- non-crystalline InGaZnO4, O atom (bonded to 3 Ga at 1.88 to 1.94 Å), sample 7, generated by quenching, no defect introduced: r²SCAN with semicore states (remark: such values missed their lab check; a learned potential made the glass) ¹⁷O quadrupolar coupling constant C_Q 6.18 MHz